Q: What does RPBE + dilute-defect thermodynamics give for Hf on Si's site paired with interstitial Si in Hf2Si (space group I4/mcm) (lowest such form found) (remark: not checked against measurements)?
A: The Arrhenius formation energy at 300 °C at exact stoichiometry is 7.15 eV, the apparent activation energy of defect formation at 300 °C for a 0.2 at.% Hf excess is 5.94 eV and the apparent activation energy of defect formation at 300 °C for a 0.2 at.% Si excess is 7.96 eV.

Q: What does PBEsol + dilute-defect thermodynamics give for Ru on Al's site in RuAl (space group Pm-3m) (remark: not checked against measurements; uses lower magnetic states in which it wasn't relaxed)?
A: The Arrhenius formation energy at 300 °C at exact stoichiometry is 1.15 eV, the apparent activation energy of defect formation at 300 °C for a 0.2 at.% Al excess is 2.29 eV and the apparent activation energy of defect formation at 300 °C for a 0.2 at.% Ru excess is 0.00 eV.